DFT results

Na3Ce2(CO3)4F (P63/mmc)
functional: r²SCAN+U
energy offset ΔE to the next same-spin valence band: 0.00 eV
energy separation between the spin-up and spin-down valence-band maxima: 1.57 eV

Li4MnSiO6 (C2)
functional: r²SCAN+U
energy offset ΔE to the next same-spin valence band: 0.11 eV